According to r2SCAN ΔSCF on r2SCAN+rVV10 geometries, a surface Ta atom (bonded to H and 5 N; 0.6 Å below the adsorbate-free surface's top heavy atom; one of 4 alike) beside reacted SiH4 (split into SiH2 (on N and Ta) and 2 × H (on Ta)) on distorted form of the adsorbate-free c-TaN(100) surface (adsorbed at an areal density of 0.65/nm²) (remark: its lab check passed, but had no case like this; the thin slab distorts; the surface is metastable, as it has a lower form; the slab is probably too thin, so it may be 0.4 eV off; other products may be lower) has a Ta 4f7/2 relative binding energy (substrate line set to zero) of -0.32 eV, an initial-state term of ΔEB(Ta 4f7/2) relative to the substrate line of -0.44 eV and a final-state relaxation term in BE(Ta 4f7/2) − BE(substrate Ta 4f7/2) of 0.12 eV.